When Li₂CaRh [Fm3̄m] is calculated with DFT (r2SCAN), the intermediate-to-maximum principal plasma frequency ratio is 1, the average interband ε_2 from 800 to 2500 nm is 23.1, the volume-normalized absorption cross-section of a small spherical particle in water, averaged over λ = 700–1350 nm is 5.5 μm² per μm³ and the volume-normalized absorption cross-section of a small spherical particle in water, averaged over λ = 400–700 nm is 12.6 μm² per μm³.
We ran DFT (r2SCAN) on HfPtGe [Pnma] (remark: only rough, in a semimetal) and found that its intermediate-to-maximum principal plasma frequency ratio is 0.77.